- Al3 Ca4 Si1 [No. 25], Ga on the Si site, 1-in-4 replacement: DFT (PBEsol) substitution energy 0.2 eV